DFT results

PdNi3Ga3Al (R3), neutral C interstitial, 32-atom cell, from the pure elements by DFT (LDA) (remark: doubtful: it includes the strain energy of another functional's geometry) → defect formation energy 2.68 eV
rhombohedral Cu₂NiBa (R3̄m, no. 166), Zn_{Cu} defect, 1 in 16 by r2SCAN+rVV10 → density of states within about 0.4 eV of the Fermi level 0.606 states/eV per atom
monoclinic pentavanadium octasulfide (V₅S₈) (C2/m, no. 12), Co_{V} defect (site 1 of 3), 1 in 10 by MACE-MPA-0 (machine-learned potential) → substitution energy 1.28 eV
luzonite (Cu₃AsS₄), Co_{Cu} defect (site 1 of 2), 1 in 15 by DFT-r2SCAN → substitution energy 0.76 eV